DFT results

* slab of Si(111) whose top-layer atoms are each capped with one H, etch step (*Si)GeI3 → *SiI + GeI2(g) (GeI2 leaving), simulation box with 1.15 nm² in-plane area: r²SCAN+rVV10 final-state length of the newly formed Si–I bond 2.48 Å